Relaxed structures from a DFT study of an O vacancy near the interface of orthorhombic Hf0.5Zr0.5O2(100) on amorphous Al2O3

They can include metastable forms and reference structures, such as a clean host or a free molecule. Learned potentials proposed many of the starting structures, and made any amorphous part.

A periodic cell (Al108Hf50O361Zr50, charge +1, net moment 1 μB), relaxed in HSE06:
569
Lattice="11.3553 11.343 0 -11.2586 11.343 0 0 0 24.4208" pbc="T T T"
O -7.696 8.176 0.118
O 3.618 8.174 0.118
O -3.764 8.662 0.098
O 7.55 8.66 0.098
O -6.821 10.762 0.089
O 4.483 10.777 0.092
O -5.065 12.943 0.102
O 6.254 12.94 0.091
O -4.156 15.318 0.086
O 7.162 15.303 0.052
O 1.387 3.389 0.174
O -2.679 6.103 0.168
O 1.431 14.737 0.157
O -6.564 15.838 0.225
O 4.752 15.833 0.228
O -2.625 17.439 0.171
O -1.232 10.07 0.394
O -1.171 21.397 0.39
O -0.175 6.457 0.514
O -9.478 10.993 0.492
O 1.806 10.994 0.516
O -2.329 13.518 0.458
O 9.026 13.526 0.491
O -0.119 17.794 0.503
Zr 6.407 11.117 0.948
Zr -4.901 11.122 0.962
Zr 4.144 6.384 1.057
Zr -9.356 12.981 1.139
Zr 1.96 12.986 1.132
Zr 4.197 17.723 1.055
Zr -2.439 4.249 1.151
Zr -0.203 8.307 1.235
Zr -2.392 15.592 1.161
Zr -0.155 19.64 1.233
Hf 1.074 5.067 1.424
Hf 1.13 16.404 1.413
Hf -3.748 7.212 1.509
Hf -8.058 9.732 1.47
Hf 3.246 9.735 1.461
Hf -5.727 14.393 1.47
Hf 5.59 14.386 1.464
Hf -3.704 18.55 1.505
Hf -1.394 11.96 1.554
Hf 9.914 11.956 1.555
O -7.487 13.17 1.792
O 3.827 13.173 1.799
O -3.157 10.962 1.961
O 8.154 10.955 1.954
O -0.66 4.051 2.079
O 1.537 8.617 2.076
O -0.606 15.385 2.066
O 1.583 19.962 2.072
O -5.378 6.19 2.237
O 5.926 6.183 2.236
O -1.858 7.929 2.422
O -1.806 19.267 2.419
O 0.417 1.142 2.489
O 2.795 5.65 2.524
O -6.223 10.225 2.465
O 5.086 10.223 2.462
O 0.463 12.491 2.486
O 2.845 16.992 2.518
O -3.955 14.76 2.571
O 7.356 14.761 2.563
O -7.453 8.009 2.737
O 3.855 8.009 2.735
O -5.212 12.569 2.711
O 6.103 12.566 2.705
O 1.622 3.407 2.792
O -2.939 5.673 2.797
O 1.676 14.751 2.783
O -2.891 17.014 2.796
O -0.761 10.308 2.875
O -0.712 21.644 2.88
O 0.379 6.426 3.09
O 7.099 8.55 3.094
O -4.208 8.556 3.098
O -8.662 10.958 3.111
O 2.649 10.956 3.113
O 0.428 17.769 3.08
O -1.867 13.134 3.195
O 9.446 13.122 3.207
O -6.383 15.301 3.216
O 4.931 15.302 3.211
Zr -2.513 9.657 3.713
Zr 8.79 9.656 3.709
Zr -6.915 11.981 3.733
Zr 4.396 11.981 3.725
Zr -0.162 2.894 3.783
Zr 2.113 7.435 3.789
Zr -0.108 14.236 3.778
Zr 2.161 18.775 3.788
Zr -4.715 5.132 3.863
Zr -4.669 16.475 3.866
Hf 3.07 4.091 4.12
Hf -1.421 6.372 4.08
Hf -5.975 8.65 4.092
Hf 5.33 8.653 4.087
Hf -10.505 10.898 4.106
Hf 0.805 10.899 4.101
Hf -3.699 13.192 4.081
Hf 7.61 13.191 4.079
Hf 3.125 15.431 4.114
Hf -1.371 17.716 4.077
O -3.57 11.125 4.632
O 7.739 11.124 4.63
O -8.065 13.373 4.631
O 3.244 13.372 4.628
O -1.283 4.345 4.67
O -5.846 6.622 4.708
O 5.458 6.623 4.707
O 0.958 8.867 4.653
O -1.234 15.689 4.662
O 1.01 20.208 4.653
O 0.157 1.287 5.125
O 2.418 5.834 5.125
O -2.084 8.106 5.089
O -6.608 10.394 5.116
O 4.7 10.395 5.114
O 0.205 12.63 5.12
O 2.469 17.175 5.119
O -2.033 19.449 5.086
O -4.317 14.883 5.185
O 6.993 14.884 5.184
O 1.323 3.551 5.415
O -3.201 5.833 5.383
O -7.74 8.126 5.386
O 3.566 8.128 5.383
O -0.918 10.372 5.447
O -5.443 12.643 5.379
O 5.867 12.644 5.375
O 1.373 14.893 5.408
O -3.152 17.176 5.379
O -0.865 21.715 5.452
O -0.168 6.582 5.809
O -4.668 8.868 5.798
O 6.641 8.869 5.793
O -9.201 11.099 5.829
O 2.104 11.1 5.827
O -2.402 13.382 5.818
O 8.904 13.382 5.823
O -6.904 15.651 5.84
O 4.406 15.65 5.837
O -0.116 17.924 5.802
Zr -2.554 4.088 6.416
Zr 4.232 6.369 6.41
Zr -0.293 8.635 6.407
Zr -4.792 10.904 6.394
Zr 6.516 10.904 6.39
Zr -9.303 13.132 6.409
Zr 2.007 13.132 6.405
Zr -2.506 15.431 6.412
Zr 4.282 17.71 6.41
Zr -0.244 19.976 6.408
Hf 0.966 5.149 6.729
Hf -3.539 7.425 6.716
Hf -8.044 9.701 6.746
Hf 3.263 9.702 6.743
Hf -1.275 11.963 6.725
Hf 10.031 11.963 6.728
Hf -5.762 14.222 6.748
Hf 5.548 14.222 6.747
Hf 1.017 16.491 6.724
Hf -3.491 18.769 6.712
O -0.724 4 7.312
O -5.225 6.275 7.261
O 6.082 6.276 7.257
O 1.537 8.604 7.306
O -2.99 10.838 7.319
O 8.317 10.837 7.317
O -7.475 13.073 7.31
O 3.835 13.073 7.304
O -0.674 15.343 7.305
O 1.586 19.947 7.306
O 0.46 1.119 7.732
O 2.735 5.675 7.711
O 0.509 12.462 7.727
O 2.784 17.018 7.707
O -1.778 7.96 7.763
O -6.253 10.212 7.796
O 5.055 10.212 7.792
O -3.992 14.763 7.754
O 7.316 14.763 7.76
O -1.729 19.302 7.759
O -2.855 5.68 7.993
O -7.406 7.963 8.009
O 3.901 7.964 8.006
O -0.66 10.21 8.04
O -5.114 12.503 8.043
O 6.195 12.503 8.041
O -2.805 17.022 7.986
O -0.612 21.553 8.044
O 1.614 3.398 8.062
O 1.663 14.741 8.055
O 7.176 8.528 8.449
O 0.438 17.651 8.446
O 0.388 6.307 8.452
O -4.13 8.529 8.454
O -8.609 10.822 8.5
O 2.699 10.822 8.496
O -1.845 13.125 8.478
O 9.462 13.124 8.483
O -6.35 15.335 8.49
O 4.958 15.336 8.487
Zr -4.673 5.162 9.016
Zr 2.129 7.388 9.011
Zr 4.445 11.927 9.047
Zr -0.141 14.211 9.048
Zr -4.624 16.506 9.011
Zr 2.177 18.729 9.011
Zr -0.191 2.867 9.053
Zr -2.454 9.715 9.084
Zr 8.851 9.716 9.083
Zr -6.863 11.928 9.051
Hf -10.473 10.817 9.301
Hf 0.835 10.817 9.298
Hf 3.109 4.005 9.372
Hf -1.416 6.396 9.355
Hf -5.913 8.578 9.409
Hf 5.394 8.576 9.405
Hf -3.642 13.197 9.416
Hf 7.664 13.197 9.421
Hf 3.158 15.349 9.368
Hf -1.366 17.737 9.351
O -5.915 6.542 9.835
O 5.388 6.539 9.832
O 0.952 8.815 9.928
O 3.262 13.315 9.945
O 1.002 20.158 9.929
O -1.215 4.375 10.007
O -3.576 11.176 9.982
O 7.733 11.178 9.982
O -8.045 13.315 9.954
O -1.169 15.717 9.998
O 2.459 5.737 10.245
O 2.511 17.081 10.241
O 0.211 1.196 10.301
O 0.262 12.54 10.295
O -4.21 14.94 10.333
O 7.09 14.938 10.348
O -1.996 8.122 10.421
O -1.946 19.464 10.415
O -6.552 10.337 10.515
O 4.756 10.336 10.509
O -3.18 17.233 10.544
O -3.227 5.888 10.552
O -0.984 10.438 10.636
O 10.321 10.437 10.639
O 1.321 3.482 10.727
O -7.768 8.064 10.672
O 3.538 8.063 10.667
O -5.505 12.696 10.722
O 5.802 12.693 10.717
O 1.371 14.826 10.72
O -4.514 8.904 11.011
O 6.796 8.903 11.005
O -0.172 6.622 11.177
O -9.186 10.928 11.201
O 2.123 10.929 11.196
O -2.353 13.372 11.161
O 8.955 13.374 11.166
O -6.886 15.583 11.235
O 4.424 15.586 11.225
O -0.122 17.964 11.174
Zr -9.381 12.905 11.536
Zr 1.931 12.905 11.529
Zr 4.106 6.281 11.641
Zr -2.628 15.505 11.649
Zr 4.158 17.623 11.641
Zr -0.191 20.102 11.648
Zr -2.67 4.163 11.658
Zr -0.237 8.762 11.652
Zr -4.781 10.865 11.699
Zr 6.524 10.864 11.699
Hf 0.805 5.064 11.884
Hf 0.855 16.404 11.883
Hf -3.426 7.42 11.966
Hf -3.378 18.762 11.958
Hf -7.911 9.543 12.119
Hf 3.396 9.542 12.116
Hf -1.245 11.96 12.173
Hf 10.061 11.958 12.179
Hf -5.941 14.072 12.23
Hf 5.383 14.08 12.218
O -5.399 6.851 12.345
O 5.907 6.85 12.338
O -0.839 4.136 12.665
O 2.355 5.922 12.743
O -2.861 10.688 12.71
O 8.443 10.685 12.714
O -0.8 15.478 12.651
O 2.407 17.274 12.735
O 1.51 8.542 12.794
O -7.846 13.316 12.775
O 3.468 13.332 12.759
O 1.556 19.883 12.799
O 0.387 1.647 12.933
O 0.436 12.992 12.925
O -4.162 14.725 12.954
O 7.154 14.731 12.963
O -2.982 5.713 13.103
O -1.621 8.094 13.138
O -0.185 10.358 13.118
O -2.94 17.052 13.094
O -1.578 19.429 13.126
O -0.141 21.697 13.119
O -6.099 9.793 13.197
O 5.212 9.791 13.187
O -5.155 12.252 13.216
O 6.157 12.257 13.211
O -7.489 7.709 13.439
O 3.817 7.708 13.433
O 7.396 8.249 13.837
O -3.911 8.26 13.839
O -1.878 1.987 13.912
Al -5.676 7.817 13.892
Al 5.63 7.809 13.888
O -8.436 10.441 13.909
O 2.878 10.444 13.903
O -1.832 13.327 13.902
Al -0.294 14.333 13.937
O 1.417 15.218 13.917
Al -0.337 2.989 13.953
O 1.378 3.852 13.961
Al 2.113 7.167 14.053
Al -2.622 9.513 14.076
Al 8.678 9.506 14.078
O 4.466 15.16 14.127
Al 2.162 18.508 14.051
Al 1.208 9.919 14.194
Al -8.363 14.22 14.22
Al 2.947 14.257 14.185
O -6.849 15.133 14.155
Al 1.249 21.249 14.192
Al -3.348 14.071 14.353
Al 7.966 14.081 14.366
O 0.317 6.38 14.479
O 0.367 17.723 14.471
Al -3.619 5.759 14.747
Al -1.121 7.367 14.749
Al -3.585 17.093 14.734
Al -1.084 18.692 14.732
O -5.37 6.099 14.798
O 5.924 6.086 14.787
Al -4.855 11.666 14.839
Al 6.457 11.672 14.837
Al -7.092 9.95 15.009
Al 4.223 9.948 15.006
Al 4.474 5.175 15.203
Al 4.535 16.526 15.197
O 1.585 8.433 15.294
O -3.515 10.556 15.264
O 7.789 10.552 15.267
O 1.64 19.768 15.302
O -3.225 4.154 15.42
Al 0.966 4.972 15.412
O 2.762 5.826 15.369
O -1.271 9.065 15.417
O -3.187 15.488 15.405
Al 1.014 16.309 15.397
O 2.813 17.161 15.365
O -1.225 20.384 15.404
O -6.039 8.53 15.501
O 5.278 8.526 15.491
O -4.259 13.149 15.493
O 7.052 13.154 15.497
O -0.507 3.884 15.598
O -10.532 10.954 15.645
O 0.79 10.981 15.641
O -8.859 13.374 15.578
O 2.428 13.443 15.55
O -0.463 15.23 15.577
O -2.377 6.607 15.745
O -2.333 17.929 15.733
O -6.227 11.308 15.822
O 5.079 11.316 15.809
O 3.25 9.933 16.528
O -8.08 9.958 16.538
Al -9.561 12.175 16.518
Al 1.743 12.241 16.5
Al -0.272 9.969 16.592
Al -1.903 15.359 16.631
Al -0.246 21.287 16.587
Al -1.944 4.014 16.653
Al -3.065 10.307 16.948
O 4.509 16.243 16.95
O 4.453 4.895 16.959
Al 6.125 8.149 16.995
Al -5.174 8.152 16.996
Al 2.218 8.64 16.953
Al 8.216 10.302 16.96
Al 2.26 19.986 16.958
O 1.173 5.226 17.233
Al -3.924 13.337 17.182
Al 7.377 13.336 17.191
O -2.173 13.69 17.242
O 1.22 16.557 17.218
O -2.226 2.345 17.265
O -3.443 8.642 17.339
O 7.864 8.627 17.327
O -4.652 6.47 17.437
O -1.47 10.924 17.449
O 9.824 10.903 17.441
O -4.608 17.806 17.423
Al 2.928 5.665 17.477
Al -6.943 10.983 17.505
Al 4.356 10.994 17.493
Al 2.974 16.999 17.455
Al -2.747 6.887 17.69
O 0.556 12.751 17.734
Al -2.711 18.217 17.669
O 0.487 1.336 17.759
O 3.09 7.382 17.783
O 0.722 9.165 17.816
O -3.923 11.643 17.767
O 7.375 11.645 17.767
O 3.13 18.72 17.778
O 0.759 20.512 17.832
O -5.963 9.409 17.939
O 5.357 9.418 17.93
O -8.45 11.952 17.917
O 2.855 11.969 17.858
O -4.81 14.56 17.904
O 6.501 14.568 17.909
Al -5.306 16.202 17.907
Al 5.998 16.207 17.913
O -2.322 5.084 18.001
O -2.301 16.414 17.989
Al -1.109 12.587 18.132
Al -1.202 1.216 18.163
O -0.974 7.144 18.28
O -0.929 18.458 18.258
Al 0.226 5.851 18.607
Al 0.269 17.158 18.593
O -6.191 11.635 19.007
O 5.119 11.634 19.008
Al -9.617 12.437 19.15
Al 1.704 12.415 19.171
O 3.1 5.334 19.304
Al 0.047 8.338 19.316
O 3.156 16.67 19.289
Al 0.068 19.63 19.292
O 1.217 6.999 19.5
Al -4.327 11.398 19.467
Al 6.946 11.44 19.475
O 1.257 18.312 19.487
Al -6.317 9.203 19.622
Al 4.995 9.227 19.615
O -3.328 6.818 19.727
O -1.095 13.393 19.749
O -5.37 16.305 19.674
O 5.92 16.283 19.68
O -3.273 18.157 19.72
Al 3.102 18.545 19.748
O -1.092 2.064 19.759
O 1.707 2.77 19.825
O -0.438 4.7 19.767
Al 3.054 7.249 19.767
O -8.095 9.203 19.818
O 3.218 9.202 19.841
O 1.713 14.168 19.752
O -0.425 16.028 19.752
O -6.333 7.467 19.882
O 4.986 7.487 19.872
Al -2.226 16.464 19.943
Al -2.257 5.131 19.957
O 0.528 11.185 19.981
O -1.477 8.911 20.14
O -10.604 11.24 20.13
O -2.567 11.48 20.132
O 8.833 11.492 20.057
O -1.427 20.251 20.121
Al 3.093 15.208 20.242
O -3.164 3.681 20.311
Al 3.049 3.893 20.274
Al 6.312 6.487 20.349
O 4.498 14.171 20.328
O -3.134 14.999 20.299
Al 0.076 3.17 20.425
Al -4.997 6.46 20.351
O -4.92 10.006 20.368
O 6.412 10.014 20.366
Al 4.491 12.416 20.446
O -4.554 12.953 20.382
O 6.866 12.966 20.364
O -6.791 14.232 20.373
Al 0.105 14.494 20.395
O 2.813 11.879 20.51
Al -6.505 12.521 20.472
Al 6.333 14.715 20.466
Al -4.953 14.782 20.509
Al 8.653 13.296 20.643
Al -1.063 10.596 20.674
Al 10.263 10.581 20.687
Al -2.685 13.276 20.651
Al -9.276 10.124 20.755
Al 2.054 10.236 20.754
O 0.821 8.941 20.979
O 0.834 20.239 20.966
Al -2.399 7.702 21.149
Al -2.348 19.034 21.144
O -1.976 5.993 21.557
O -1.938 17.319 21.552
O 3.038 7.173 21.813
O 3.064 18.527 21.808
O 2.486 4.306 21.946
O 2.552 15.63 21.932
O -3.573 8.722 22.037
O 7.748 8.705 22.035
O -6.269 11.626 21.98
O 5.047 11.64 21.969
O 0.193 2.752 22.133
O -4.878 6.257 22.086
Al -4.97 10.264 22.126
Al 6.317 10.297 22.117
O 0.245 14.082 22.11
O -4.836 17.6 22.084
O -4.983 14.869 22.312
O 6.287 14.868 22.28
Al 0.263 8.121 22.418
O -8.509 10.121 22.369
O 2.785 10.091 22.422
O -1.006 10.565 22.425
O 10.304 10.552 22.426
O -2.527 13.396 22.401
O 8.783 13.398 22.411
O 0.512 17.671 22.445
Al 0.315 19.424 22.428
O 0.462 6.364 22.451
O -6.014 8.878 22.564
O 5.302 8.889 22.566
Al 2.176 17.235 22.649
Al 2.12 5.916 22.659
Al -7.715 8.55 22.817
Al 3.599 8.551 22.811
Al 1.769 2.989 22.923
O -1.452 7.988 22.892
Al 1.823 14.314 22.908
O -1.394 19.311 22.89
Al -4.708 7.771 23.123
Al 6.599 7.779 23.118
Al -7.62 11.491 23.129
Al 3.683 11.481 23.108
Al -1.248 5.997 23.297
O -8.543 12.945 23.344
Al -1.206 17.322 23.292
Al -1.134 2.465 23.438
Al -2.462 9.579 23.422
Al 8.841 9.567 23.419
O -3.887 10.863 23.411
O 7.423 10.856 23.404
O 2.765 12.938 23.385
Al -1.081 13.803 23.417
Al 7.336 13.842 23.393
Al -5.197 16.33 23.426
Al 6.107 16.323 23.411
Al -3.92 13.839 23.461
O -1.271 4.223 23.784
O 0.804 8.935 23.846
Al 0.239 10.676 23.836
O -1.236 15.552 23.778
O 0.875 20.274 23.825
Al 0.293 22.011 23.833
O -0.175 1.085 24.244
O -0.138 12.44 24.246
O -5.388 6.68 24.339
O 5.926 6.685 24.341
O 2.419 5.83 24.383
O 2.479 17.169 24.373
